First-principles data

formula & method & result \\
\hline
protolytic elimination of HCl from Nb(CH$_{3}$)$_{3}$Cl$_{2}$ + HI to form Nb(CH$_{3}$)$_{3}$ClI in the gas phase & ωB97X-D3(BJ) & Nb–Cl bond distance (reacting bond, first reactant) 2.32 Å; Mayer bond order (MBO) of the reactive Nb–Cl bond in the first reactant 1.15; Hirshfeld partial charge on the Nb atom of the first reactant 0.79 e; H–I bond length (reacting bond, second reactant) 1.61 Å; Mayer bond order (MBO) of the reactive H–I bond in the second reactant 0.99 \\
ligand-exchange pathway from NbCl$_{5}$ + GeH$_{4}$ to NbHCl$_{4}$ + GeH$_{3}$Cl in the gas phase & ωB97X-D3(BJ) & Nb–Cl bond distance (reacting bond, first reactant) 2.30 Å; Mayer bond order (MBO) of the reactive Nb–Cl bond in the first reactant 1.13; Hirshfeld partial charge on the Nb atom of the first reactant 0.74 e; Ge–H bond length (reacting bond, second reactant) 1.53 Å; Mayer bond order (MBO) of the reactive Ge–H bond in the second reactant 0.96; Ge Hirshfeld charge (reactant 2) 0.24 e \\